DFT results

r2SCAN meta-GGA gives PtBe12 (I4/mmm) an incompressibility of 138 GPa. r2SCAN meta-GGA gives NaY(SeO3)2 (Pna21) an incompressibility of 40 GPa. r2SCAN meta-GGA predicts that Ca4PdO6 (R-3c) has an incompressibility of 120 GPa. r2SCAN meta-GGA predicts that Mn3FeN4 (I-42m) has an incompressibility of 154 GPa. r2SCAN meta-GGA predicts that ScIrPdSn (F-43m) has an incompressibility of 166 GPa. r²SCAN+rVV10 predicts that C8H8CuN6O4 (P21/c) has an incompressibility of 18 GPa. r2SCAN meta-GGA predicts that Sc4Pt2Zn (R-3m) has an incompressibility of 107 GPa. r2SCAN meta-GGA gives Ta3NbMn8 (P3m1) an incompressibility of 118 GPa. r2SCAN meta-GGA gives Sc6SbTe2 (Pnma) an incompressibility of 73 GPa. Experimentally, Cr2AlC (MAX 211) has a bulk modulus of 166 GPa (anvil cell compression). r2SCAN meta-GGA gives Cr2AlC (R-3m) an incompressibility of 146 GPa. r2SCAN meta-GGA predicts that Zr3Ru (Immm) has an incompressibility of 119 GPa. r2SCAN meta-GGA gives V2C (P-3m1) an incompressibility of 237 GPa. r2SCAN meta-GGA gives Zr2TiPd (P4/mmm) an incompressibility of 117 GPa. r2SCAN meta-GGA predicts that CuInAl4S8 (R3m) has an incompressibility of 92 GPa. r²SCAN+U gives Bi2Co2O7 (Fd-3m) an incompressibility of 198 GPa. r²SCAN+rVV10 predicts that SrCaSe2 (P4/mmm) has an incompressibility of 50 GPa. r2SCAN meta-GGA predicts that V2RhIr3 (Cmmm) has an incompressibility of 308 GPa. r2SCAN meta-GGA predicts that Mg3Ir4Al7 (C2/m) has an incompressibility of 129 GPa. r2SCAN meta-GGA gives double perovskite NaSm2IrO6 an incompressibility of 129 GPa. r2SCAN meta-GGA gives HfZr2Cu (P4/mmm) an incompressibility of 111 GPa. In the lab, ZrO2 (Pnma) shows a bulk modulus of 316 GPa (OII). r2SCAN meta-GGA predicts that ZrO2 (Pnma) has an incompressibility of 168 GPa. r2SCAN meta-GGA predicts that Sr3Zn3Ga (C2/m) has an incompressibility of 31 GPa. r²SCAN+U predicts that YMn2O5 (Pbam) has an incompressibility of 175 GPa. r2SCAN meta-GGA gives MgZr2Pd3 (P4/mmm) an incompressibility of 117 GPa.